Within r2SCAN+U, Cu5O4 [P-1] is found to have a magnetic moment of 0.00 μB per atom.